First-principles data

cubic Si(111)/CrVO4-type InVO₄(010) interface
functional: r²SCAN+rVV10
d_min (film–substrate): 1.69 angstrom

InAlP₂(001)/ZrSi₂ interface
functional: r²SCAN with HSE06 band edges
remark: this method failed a lab check: a barrier's change between two contacts on one III–V crystal; this method failed a lab check: a barrier's change between two nitrides or other such compounds on Si or Ge
barrier height Φ_Bn: 1.17 eV
barrier height Φ_Bp: 1.07 eV

cubic ZrIr₃(110)/orthorhombic Sb₂S₃(100) Schottky contact
functional: r²SCAN+rVV10 with HSE06 band edges
remark: this method failed a lab check: a barrier's change between two metals on one substrate
barrier height Φ_Bn: 0.72 eV
barrier height Φ_Bp: 1.07 eV

AlGaAs₂(110)/Pt₃Sn interface
functional: r2SCAN
energy per unit interface area: 0.09 J/m2

Cu(001) on HfGeO4(001) (scheelite structure)
functional: r²SCAN+rVV10
interfacial spacing d: 1.50 angstrom

hexagonal Nb₄AlC₃(0001)/hexagonal Zr₃Al₃C₅(0001) interface
functional: r²SCAN+rVV10
interfacial work of separation: 3.16 J/m2
d_min (film–substrate): 2.67 angstrom
ΔΦ (Nb₄AlC₃ relative to Zr₃Al₃C₅): 1.80 eV

tetragonal CdZnTe₂(112) [zincblende (110)]/tetragonal InGaSb₂(100) [zincblende (110)] stack, fit 4
functional: r²SCAN+rVV10 with HSE06 band edges
remark: not checked against measurements
barrier height for holes going from CdZnTe₂ to InGaSb₂: -0.76 eV
barrier height for electrons going from InGaSb₂ to CdZnTe₂: 0.66 eV

film of Os(0001) on Sc₂O₃(110)
functional: r²SCAN+rVV10 with HSE06 band edges
barrier height Φ_Bn: 2.29 eV

LuTi on amorphous HfO2
functional: r²SCAN with HSE06 band edges
remark: a learned potential made the glass; doubtful
barrier height Φ_Bp: 4.571 eV

orthorhombic YF₃(010)/cubic TiN(100) interface
functional: r²SCAN+rVV10
remark: this method missed its lab check
out-of-plane high-frequency dielectric constant of the film: 2.59

InP(100)/Er interface
functional: r2SCAN
energy per unit interface area: -3.43 J/m2

film of Ti(0001) on polar orthorhombic hafnia-structured ZrO₂(210)
functional: r²SCAN+rVV10
remark: this method failed its lab check
interfacial work of separation: 2.61 J/m2
work of adhesion W_ad (at most 2γ_metal): 2.61 J/m2
contact angle θ: 85 degrees

cubic TaN(100)/tetragonal InGaAs₂(100) [zincblende (110)] Schottky contact
functional: r²SCAN+rVV10 with HSE06 band edges
remark: this method failed a lab check: a barrier's change between two metals on one substrate
barrier height Φ_Bn: 0.20 eV
barrier height Φ_Bp: 0.36 eV

hexagonal Hf(0001)/triclinic Mg₂V₂O₇(001) interface
functional: r²SCAN+rVV10
remark: this method failed a lab check: work of separation
interfacial work of separation: 3.32 J/m2

TiN(001) on ZnTiO3(10−14) (ilmenite structure)
functional: r²SCAN+rVV10
interfacial spacing d: 1.75 angstrom

orthorhombic Cu₂GeTe₃(010)/orthorhombic YGe(010) interface
functional: r²SCAN+rVV10
interfacial work of separation: 1.28 J/m2
d_min (film–substrate): 2.30 angstrom
ΔΦ (Cu₂GeTe₃ relative to YGe): 2.01 eV